DFT results

Q: What does r²SCAN give for ordered Hf0.5Zr0.5Si (No. 123) (remark: without LO-TO splitting)?
A: The ω_max(Γ) is 355 cm⁻¹.